DFT results

| formula | system | functional | remark | result |
|---|---|---|---|---|
| a-InGaZnO<sub>4</sub> at a low density of 4.75 g/cm³ | O atom (neighbours Ga at 1.78 Å (which has 4 O), Zn at 2.03 Å (4 O), In at 2.07 Å (4 O)), defect-free, melt-quenched sample 3, broadened by 1 eV, energy scale aligned to the experimental peak of ZnO | r2SCAN with half a core hole | not checked against measurements; a learned potential made the glass | maximum cross-section σ<sub>max</sub> of the 1st of 4 O K-edge absorption peaks 0.64 Mb; O K-edge XANES peak height (absolute cross section, 2nd of 4 peaks) 1.18 Mb; absolute height of the 3rd of 4 oxygen K-edge absorption peaks 1.15 Mb; oxygen K-edge X-ray absorption cross section at peak 4 of 4 0.61 Mb |
| amorphous In-Ga-Zn oxide (In:Ga:Zn = 2:1:1) | mean spectrum of 32 random O atoms, defect-free, 1 eV broadening, energy scale calibrated to ZnO's measured peak | r2SCAN with half a core hole | not checked against measurements; a learned potential made the glass | maximum cross-section σ<sub>max</sub> of the 1st of 2 O K-edge absorption peaks 0.86 Mb; O K-edge XANES peak height (absolute cross section, 2nd of 2 peaks) 0.88 Mb |
| amorphous In-Ga-Zn oxide (In:Ga:Zn = 3:1:2) | O atom (neighbours Zn at 1.96 Å (which has 4 O), Zn at 1.97 Å (4 O), Zn at 1.98 Å (4 O), Zn at 2.01 Å (4 O)), defect-free, quenched sample 3, rearranged to a lower form, 1 eV broadening, energy scale calibrated to ZnO's measured peak | LAK with a full core hole on r2SCAN geometries | not checked against measurements; a learned potential made the glass | maximum cross-section σ<sub>max</sub> of the 1st of 2 O K-edge absorption peaks 1.25 Mb; O K-edge XANES peak height (absolute cross section, 2nd of 2 peaks) 0.53 Mb |
| a-In–Ga–Zn–O with cation ratio In:Ga:Zn = 4:2:3 | O atom (neighbours Zn at 1.90 Å (which has 4 O), Zn at 1.92 Å (4 O), Zn at 2.00 Å (4 O), Zn at 2.01 Å (5 O)), defect-free, melt-quenched sample 1, broadened by 1 eV, energy scale aligned to the experimental peak of ZnO | r2SCAN with a full core hole | not checked against measurements; a learned potential made the glass | maximum cross-section σ<sub>max</sub> of the 1st of 3 O K-edge absorption peaks 1.14 Mb; O K-edge XANES peak height (absolute cross section, 2nd of 3 peaks) 1.08 Mb; absolute height of the 3rd of 3 oxygen K-edge absorption peaks 0.52 Mb |
| amorphous indium zinc oxide with an atomic In:Zn ratio of 1:3 | O atom (of a hydroxyl; neighbours Zn at 1.99 Å (which has 4 O), Zn at 2.01 Å (4 O), Zn at 2.02 Å (4 O); H at 0.995 Å; 1.0 Å from the defect) at interstitial H (charge +1; as a hydroxyl; nearest metals Zn at 2.5 Å, Zn at 2.5 Å, Zn at 2.5 Å, Zn at 2.6 Å and Zn at 2.7 Å), broadening of 1 eV, energy axis shifted so the ZnO peak matches experiment | r2SCAN with a full core hole | not checked against measurements; a learned potential made the glass | maximum cross-section σ<sub>max</sub> of the 1st of 2 O K-edge absorption peaks 1.32 Mb; O K-edge XANES peak height (absolute cross section, 2nd of 2 peaks) 0.99 Mb |
| a-In–Ga–Zn–O with cation ratio In:Ga:Zn = 1:1:4 | O atom (neighbours Zn at 1.99 Å (which has 4 O), Zn at 2.01 Å (4 O), Zn at 2.11 Å (4 O), In at 2.18 Å (6 O)), defect-free, melt-quenched sample 4, broadened by 1 eV, energy scale aligned to the experimental peak of ZnO | r2SCAN with a full core hole | not checked against measurements; a learned potential made the glass | maximum cross-section σ<sub>max</sub> of the 1st of 2 O K-edge absorption peaks 1.11 Mb; O K-edge XANES peak height (absolute cross section, 2nd of 2 peaks) 0.40 Mb |
| a-In–Ga–Zn–O with cation ratio In:Ga:Zn = 2:2:1 | O atom (of a hydroxyl; neighbours In at 2.17 Å (which has 6 O), In at 2.24 Å (6 O), In at 2.28 Å (6 O); H at 0.988 Å; 0.99 Å from the defect) at interstitial H (charge +1; as a hydroxyl; nearest metals In at 2.3 Å, Ga at 2.6 Å, In at 2.6 Å, In at 2.7 Å and Ga at 2.9 Å), broadening of 1 eV, energy axis shifted so the ZnO peak matches experiment | r2SCAN with a full core hole | not checked against measurements; a learned potential made the glass | maximum cross-section σ<sub>max</sub> of the 1st of 2 O K-edge absorption peaks 0.96 Mb; O K-edge XANES peak height (absolute cross section, 2nd of 2 peaks) 1.40 Mb |
| a-In–Ga–Zn–O with cation ratio In:Ga:Zn = 1:2:1 | O atom (of a hydroxyl; neighbours In at 2.21 Å (which has 6 O), In at 2.25 Å (5 O); H at 0.977 Å; 0.98 Å from the defect) at interstitial H (charge +1; as a hydroxyl; nearest metals Ga at 2.4 Å, In at 2.6 Å, In at 2.7 Å, In at 2.9 Å and In at 3.0 Å), broadening of 1 eV, energy axis shifted so the ZnO peak matches experiment | r2SCAN with a full core hole | not checked against measurements; a learned potential made the glass | maximum cross-section σ<sub>max</sub> of the 1st of 3 O K-edge absorption peaks 1.04 Mb; O K-edge XANES peak height (absolute cross section, 2nd of 3 peaks) 1.02 Mb; absolute height of the 3rd of 3 oxygen K-edge absorption peaks 1.05 Mb |
| a-In–Ga–Zn–O with cation ratio In:Ga:Zn = 5:1:6 | O atom (neighbours Zn at 1.93 Å (which has 5 O), In at 2.16 Å (6 O), In at 2.22 Å (6 O), In at 2.41 Å (6 O)), defect-free, melt-quenched sample 4, broadened by 1 eV, energy scale aligned to the experimental peak of ZnO | LAK with a full core hole on r2SCAN geometries | not checked against measurements; a learned potential made the glass | maximum cross-section σ<sub>max</sub> of the 1st of 2 O K-edge absorption peaks 1.12 Mb; O K-edge XANES peak height (absolute cross section, 2nd of 2 peaks) 0.84 Mb |
| amorphous In-Zn oxide (In:Zn = 1:1) | O atom (neighbours Zn at 2.00 Å (which has 4 O), Zn at 2.06 Å (5 O), In at 2.12 Å (6 O), In at 2.36 Å (6 O)), defect-free, quenched sample 1, 1 eV broadening, energy scale calibrated to ZnO's measured peak | r2SCAN with a full core hole | not checked against measurements; a learned potential made the glass | maximum cross-section σ<sub>max</sub> of the 1st of 2 O K-edge absorption peaks 1.20 Mb; O K-edge XANES peak height (absolute cross section, 2nd of 2 peaks) 0.85 Mb |
| a-In–Ga–Zn–O with cation ratio In:Ga:Zn = 1:3:6 | O atom (neighbours Ga at 1.86 Å (which has 4 O), Zn at 1.95 Å (4 O), In at 2.15 Å (5 O)), defect-free, melt-quenched sample 1, broadened by 1 eV, energy scale aligned to the experimental peak of ZnO | LAK with a full core hole on r2SCAN geometries | not checked against measurements; a learned potential made the glass | maximum cross-section σ<sub>max</sub> of the 1st of 4 O K-edge absorption peaks 0.85 Mb; O K-edge XANES peak height (absolute cross section, 2nd of 4 peaks) 0.72 Mb; absolute height of the 3rd of 4 oxygen K-edge absorption peaks 0.84 Mb; oxygen K-edge X-ray absorption cross section at peak 4 of 4 0.51 Mb |
| a-In–Ga–Zn–O with cation ratio In:Ga:Zn = 2:1:2 | O atom (neighbours In at 2.03 Å (which has 4 O), In at 2.12 Å (5 O), In at 2.25 Å (5 O), In at 2.30 Å (6 O); 1.85 Å from the defect) at an O vacancy (charge +2; the missing O was bonded to 2 In and 1 Zn; nearest metals In at 2.3 Å, In at 2.4 Å, Zn at 2.8 Å, In at 2.8 Å and In at 3.1 Å), broadening of 1 eV, energy axis shifted so the ZnO peak matches experiment | r2SCAN with a full core hole | not checked against measurements; a learned potential made the glass | maximum cross-section σ<sub>max</sub> of the 1st of 3 O K-edge absorption peaks 1.33 Mb; O K-edge XANES peak height (absolute cross section, 2nd of 3 peaks) 0.55 Mb; absolute height of the 3rd of 3 oxygen K-edge absorption peaks 0.58 Mb |
| a-In–Ga–Zn–O with cation ratio In:Ga:Zn = 1:3:2 | O atom (neighbours Ga at 1.94 Å (which has 4 O), Ga at 1.94 Å (4 O), Zn at 2.11 Å (4 O), In at 2.24 Å (5 O); 3.72 Å from the defect) at an O vacancy (charge +2; the missing O was bonded to 2 In, 1 Ga and 1 Zn; nearest metals Ga at 2.1 Å, In at 2.3 Å, Zn at 2.5 Å, In at 2.7 Å and Ga at 3.6 Å), broadening of 1 eV, energy axis shifted so the ZnO peak matches experiment | r2SCAN with half a core hole | not checked against measurements; a learned potential made the glass; includes a lasting rearrangement of the glass | maximum cross-section σ<sub>max</sub> of the 1st of 3 O K-edge absorption peaks 1.29 Mb; O K-edge XANES peak height (absolute cross section, 2nd of 3 peaks) 1.17 Mb; absolute height of the 3rd of 3 oxygen K-edge absorption peaks 0.52 Mb |
| amorphous In<sub>2</sub>O<sub>3</sub> (a-In<sub>2</sub>O<sub>3</sub>) | O atom (neighbours In at 2.11 Å (which has 5 O), In at 2.22 Å (6 O), In at 2.23 Å (6 O), In at 2.26 Å (6 O)), defect-free, melt-quenched sample 1, broadened by 1 eV, energy scale aligned to the experimental peak of ZnO | r2SCAN with half a core hole | not checked against measurements; a learned potential made the glass | maximum cross-section σ<sub>max</sub> of the 1st of 2 O K-edge absorption peaks 1.20 Mb; O K-edge XANES peak height (absolute cross section, 2nd of 2 peaks) 0.87 Mb |
| amorphous In-Ga oxide (In:Ga = 1:1) | mean spectrum of 8 random O atoms, defect-free, quenched sample 1, 1 eV broadening, energy scale calibrated to ZnO's measured peak | r2SCAN with half a core hole | not checked against measurements; a learned potential made the glass | maximum cross-section σ<sub>max</sub> of the 1st of 2 O K-edge absorption peaks 0.90 Mb; O K-edge XANES peak height (absolute cross section, 2nd of 2 peaks) 0.86 Mb |
| a-In–Ga–Zn–O with cation ratio In:Ga:Zn = 10:1:1 | O atom (neighbours In at 2.11 Å (which has 6 O), In at 2.12 Å (4 O), Zn at 2.13 Å (4 O), In at 2.28 Å (3 O); 3.35 Å from the defect) at an O vacancy (charge 0; the missing O was bonded to 3 In; nearest metals In at 1.3 Å, In at 1.9 Å, In at 2.5 Å, In at 3.6 Å and In at 3.6 Å), broadening of 1 eV, energy axis shifted so the ZnO peak matches experiment | LAK with a full core hole on r2SCAN geometries | not checked against measurements; a learned potential made the glass; includes a lasting rearrangement of the glass | maximum cross-section σ<sub>max</sub> of the 1st of 2 O K-edge absorption peaks 1.08 Mb; O K-edge XANES peak height (absolute cross section, 2nd of 2 peaks) 0.67 Mb |
| amorphous In-Ga-Zn oxide (In:Ga:Zn = 5:1:3) | O atom (neighbours Ga at 1.84 Å (which has 4 O), Ga at 1.91 Å (3 O), In at 2.16 Å (6 O); 3.09 Å from the defect) at an O vacancy (charge 0; the missing O was bonded to 2 In, 1 Ga and 1 Zn; nearest metals Ga at 1.7 Å, Zn at 1.7 Å, In at 2.5 Å, In at 3.0 Å and Ga at 3.5 Å), 1 eV broadening, energy scale calibrated to ZnO's measured peak | r2SCAN with a full core hole | not checked against measurements; a learned potential made the glass | maximum cross-section σ<sub>max</sub> of the 1st of 4 O K-edge absorption peaks 0.93 Mb; O K-edge XANES peak height (absolute cross section, 2nd of 4 peaks) 0.94 Mb; absolute height of the 3rd of 4 oxygen K-edge absorption peaks 0.92 Mb; oxygen K-edge X-ray absorption cross section at peak 4 of 4 0.34 Mb |
| a-In–Ga–Zn–O with cation ratio In:Ga:Zn = 4:1:1 | O atom (neighbours In at 2.04 Å (which has 5 O), In at 2.08 Å (5 O), In at 2.11 Å (5 O)), defect-free, melt-quenched sample 2, broadened by 1 eV, energy scale aligned to the experimental peak of ZnO | r2SCAN with half a core hole | not checked against measurements; a learned potential made the glass | maximum cross-section σ<sub>max</sub> of the 1st of 4 O K-edge absorption peaks 0.83 Mb; O K-edge XANES peak height (absolute cross section, 2nd of 4 peaks) 1.10 Mb; absolute height of the 3rd of 4 oxygen K-edge absorption peaks 0.59 Mb; oxygen K-edge X-ray absorption cross section at peak 4 of 4 0.50 Mb |
| a-In–Ga–Zn–O with cation ratio In:Ga:Zn = 1:1:2 | O atom (neighbours Ga at 1.81 Å (which has 4 O), Zn at 2.04 Å (4 O), In at 2.13 Å (5 O)), defect-free, melt-quenched sample 2, broadened by 1 eV, energy scale aligned to the experimental peak of ZnO | LAK with a full core hole on r2SCAN geometries | not checked against measurements; a learned potential made the glass | maximum cross-section σ<sub>max</sub> of the 1st of 3 O K-edge absorption peaks 0.82 Mb; O K-edge XANES peak height (absolute cross section, 2nd of 3 peaks) 0.89 Mb; absolute height of the 3rd of 3 oxygen K-edge absorption peaks 0.39 Mb |
| amorphous In-Ga-Zn oxide (In:Ga:Zn = 3:1:1) | O atom (neighbours Ga at 1.92 Å (which has 4 O), Zn at 1.99 Å (4 O), In at 2.15 Å (5 O), In at 2.48 Å (6 O); 2.55 Å from the defect) at an O vacancy (charge 0; the missing O was bonded to 2 In, 1 Ga and 1 Zn; nearest metals In at 1.4 Å, Ga at 1.7 Å, Zn at 2.5 Å, In at 2.5 Å and In at 3.7 Å), 1 eV broadening, energy scale calibrated to ZnO's measured peak | LAK with a full core hole on r2SCAN geometries | not checked against measurements; a learned potential made the glass | maximum cross-section σ<sub>max</sub> of the 1st of 3 O K-edge absorption peaks 1.16 Mb; O K-edge XANES peak height (absolute cross section, 2nd of 3 peaks) 0.77 Mb; absolute height of the 3rd of 3 oxygen K-edge absorption peaks 0.44 Mb |
| amorphous In-Ga oxide (In:Ga = 3:1) | O atom (neighbours Ga at 1.90 Å (which has 4 O), In at 2.24 Å (5 O), In at 2.24 Å (6 O), In at 2.30 Å (6 O)), defect-free, quenched sample 2, 1 eV broadening, energy scale calibrated to ZnO's measured peak | r2SCAN with half a core hole | not checked against measurements; a learned potential made the glass | maximum cross-section σ<sub>max</sub> of the 1st of 2 O K-edge absorption peaks 1.39 Mb; O K-edge XANES peak height (absolute cross section, 2nd of 2 peaks) 0.94 Mb |
| amorphous Ga2O3 | O atom (neighbours Ga at 1.78 Å (which has 5 O), Ga at 1.78 Å (4 O)), defect-free, quenched sample 2, 1 eV broadening, energy scale calibrated to ZnO's measured peak | r2SCAN with half a core hole | not checked against measurements; a learned potential made the glass | maximum cross-section σ<sub>max</sub> of the 1st of 3 O K-edge absorption peaks 0.70 Mb; O K-edge XANES peak height (absolute cross section, 2nd of 3 peaks) 1.21 Mb; absolute height of the 3rd of 3 oxygen K-edge absorption peaks 0.61 Mb |